{"formula": "hydrogen at 150 °C in rhodium with 2500 ppm added iridium", "xc": "VASP (PBEsol)", "migration energy barrier [eV]": 0.554, "binding energy at the trapping site [eV]": -0.00733, "apparent diffusivity (log10 of the value in m²/s)": -12.91, "log₁₀[Φ/(mol m⁻¹ s⁻¹ Pa^(−1/2))]": -14.24}